Relaxed structures from a DFT study of the aqueous cleavage of the Ti-N bond of TiF3-NH2 (a cluster model of the oxidised surface of a nitride of Ti) by HF; 3 further explicit waters

They can include metastable forms and fragments. Learned potentials proposed many of the starting structures.

The reactants' complex (4 F, 9 H, 1 N, 3 O and 1 Ti atoms, singlet), relaxed in B3LYP-D4 in a continuum of water:
18
pbc="F F F"
F 1.944 0.01 2.111
Ti 0.803 0.276 0.729
F -0.354 -1.083 1.124
F 1.521 1.876 0.188
N -0.384 1.496 2.156
F 0.658 -2.545 -1.844
O -0.764 0.822 -0.625
O -1.736 -1.19 -2.024
O 1.694 -0.752 -0.601
H 0.158 2.28 2.53
H -1.221 1.89 1.718
H -0.976 -1.81 -2.015
H -1.176 0.073 -1.157
H -0.699 0.94 2.956
H -2.452 -1.656 -1.565
H -0.553 1.532 -1.252
H 2.418 -0.354 -1.112
H 1.118 -1.802 -1.316

The products' complex (4 F, 9 H, 1 N, 3 O and 1 Ti atoms, singlet), relaxed in B3LYP-D4 in a continuum of water:
18
pbc="F F F"
F 2.343 1.292 1.469
Ti 1.747 -0.141 0.467
F 1.006 1.083 -0.78
F 0.765 -1.496 -0.419
N -1.91 -1.246 -1.018
F 1.944 -1.263 1.928
O -0.303 0.241 1.543
O -1.611 1.527 -0.517
O 3.312 -0.487 -0.392
H -2.172 -1.557 -1.96
H -2.027 -0.214 -0.935
H -0.68 1.61 -0.819
H -0.91 0.813 1.023
H -2.505 -1.718 -0.329
H -2.03 2.391 -0.651
H -0.208 0.67 2.408
H -0.909 -1.467 -0.83
H 4.149 -0.037 -0.188

An intermediate (4 F, 9 H, 1 N, 3 O and 1 Ti atoms, singlet), relaxed in B3LYP-D4 in a continuum of water:
18
pbc="F F F"
F 0.737 -0.629 3.142
Ti -0.251 -0.79 1.622
F 1.229 -1.003 0.523
F -0.625 -2.553 1.754
N -1.386 -0.851 -0.286
F -1.814 -0.199 2.369
O 0.023 1.259 1.175
O 1.657 -0.362 -2.108
O 0.631 2.01 -1.24
H 1.026 1.204 -1.662
H -2.372 -1.072 -0.128
H -1.355 0.042 -0.787
H -1.017 -1.561 -0.924
H -0.68 1.852 1.486
H 1.534 -0.753 -1.219
H 1.054 -0.856 -2.685
H 0.287 1.575 0.246
H 1.323 2.689 -1.278
